We ran r2SCAN+rVV10 on an M-phase (P21/c) HfO2 (010) film with 6 layers of metal ions and vacuum on both sides (biaxially strained by +3%, no adsorbates) (remark: this method missed its lab check) and found that its deviation of the cation interplanar spacing d_1,2 from its bulk value (planes indexed from the surface, averaged over the two film surfaces) is -8.1 %, its deviation of the cation interplanar spacing d_2,3 from its bulk value (planes indexed from the surface, averaged over the two film surfaces) is 2.5 % and its deviation of the cation interplanar spacing d_3,4 from its bulk value (planes indexed from the surface, averaged over the two film surfaces) is -0.6 %.

When a substrate-free Hf0.5Zr0.5O2 film with a thickness of 8 cation layers, cut parallel to the (011) plane of the polar Pca21 crystal (polar c axis, layer-by-layer Hf/Zr ordering, 3 adsorbed NH3 per face per 37 Å² surface unit cell) is calculated with r2SCAN+rVV10 (remark: not checked against measurements), the Δd_1,2/d_bulk (cation layers counted from the positive-polarization face) is -15.4 %, the Δd_2,3/d_bulk (cation layers counted from the positive-polarization face) is 8.6 %, the Δd_3,4/d_bulk (cation layers counted from the positive-polarization face) is -2.6 %, the Δd_4,5/d_bulk (cation layers counted from the positive-polarization face) is 4.0 %, the Δd_5,6/d_bulk (cation layers counted from the positive-polarization face) is -2.7 % and the Δd_6,7/d_bulk (cation layers counted from the positive-polarization face) is 3.2 %.

We ran r2SCAN+rVV10 on a free-standing (011) film of 8 cation layers cut from monoclinic (P21/c) ZrO2 (with 1 × (O replaced by 2 F) on each face per 38 Å² cell) (remark: not checked against measurements) and found that its deviation of the cation interplanar spacing d_1,2 from its bulk value (planes indexed from the surface, averaged over the two film surfaces) is -7.3 %, its deviation of the cation interplanar spacing d_2,3 from its bulk value (planes indexed from the surface, averaged over the two film surfaces) is 2.8 %, its deviation of the cation interplanar spacing d_3,4 from its bulk value (planes indexed from the surface, averaged over the two film surfaces) is -1.1 % and its deviation of the cation interplanar spacing d_4,5 from its bulk value (planes indexed from the surface, averaged over the two film surfaces) is 0.8 %.